DFT results

We ran DFT (r2SCAN) on the (120) O32RuY15 surface (space group Cm) and found that its surface energy γ is 0.91 J m-2. We ran DFT (r2SCAN) on the (010) surface of Cs2Te2 (space group Pbam) and found that its surface energy γ is 0.13 J m-2. We ran DFT (r2SCAN) on the (11-22) ε-tantalum(III) nitride surface (space group P-62m) and found that its surface energy γ is 2.72 J m-2. When the (02-21) surface of PKU-5 (Al4B6O15) is calculated with DFT (r2SCAN), the surface energy γ is 1.20 J m-2. We ran DFT (r2SCAN) on the (111) GaZn3Zr2 surface (space group Fmmm) and found that its surface energy γ is 1.56 J m-2. We ran DFT (r2SCAN) on a (10-11) slab of strontium oxyapatite (O25P6Sr10) and found that its surface energy γ is 0.83 J m-2. When the (110) surface of ScFe4Si2 (space group Pnnm) is calculated with DFT (r2SCAN), the surface energy γ is 2.12 J m-2. We ran DFT (r2SCAN) on the (10-13) D019 Ir3W surface (space group P63/mmc) and found that its surface energy γ is 3.17 J m-2.